Calculated properties

DFT-r2SCAN run on Ca5Cu2Sn5 [Immm, No. 71] finished: shear modulus = 29.4 GPa, Young's modulus = 73.6 GPa, Poisson ratio = 0.25, density = 4.99 g/cm³, hydrostatic bulk modulus = 48.9 GPa, universal anisotropy index = 0.54
r2SCAN+rVV10 run on Ba2N2S [C2/c, No. 15] finished: shear modulus = 26.8 GPa, Young's modulus = 67.7 GPa, Poisson ratio = 0.26, density = 4.60 g/cm³, hydrostatic bulk modulus = 47.7 GPa, universal anisotropy index = 1.7
DFT-r2SCAN run on Ta3GaC [Cmcm] finished: shear modulus = 105 GPa, Young's modulus = 274 GPa, Poisson ratio = 0.30, density = 14.2 g/cm³, hydrostatic bulk modulus = 232 GPa, universal anisotropy index = 1.4
DFT-r2SCAN run on Sc3Zn4Si2 [P-62m, No. 189] finished: shear modulus = 77.9 GPa, Young's modulus = 186 GPa, Poisson ratio = 0.20, density = 5.09 g/cm³, hydrostatic bulk modulus = 102 GPa, universal anisotropy index = 0.21